Calculations on HfTi4Se10 (P-3m1) (-1.2% biaxial strain in the (0001) plane) with PBE+D3(BJ) yield a V/N of 21 A^3/atom. Calculations on ScGaAlN3 (No. 44) with DFT-LDA yield a computed smallest valence-to-conduction band gap at the same k-point of 1.992 eV.